When La2AsTe (No. 123) is calculated with HSE06, the second-order elastic constant C13 is 18.44 GPa, the second-order elastic constant C33 is 160.4 GPa, the second-order elastic constant C44 is 23.00 GPa, the Poisson's ratio from the Hill-averaged bulk and shear moduli is 0.263, the isotropic aggregate VP is 4.272 km s⁻¹ and the polycrystalline shear wave velocity is 2.422 km s⁻¹.

We ran PBEsol on Sc2GaAlN4 (P4/mmm) and found that its second-order elastic constant C13 is 131.6 GPa, its second-order elastic constant C33 is 373.4 GPa, its second-order elastic constant C44 is 176.1 GPa, its Poisson's ratio from the Hill-averaged bulk and shear moduli is 0.205, its isotropic aggregate VP is 9.323 km s⁻¹ and its polycrystalline shear wave velocity is 5.679 km s⁻¹.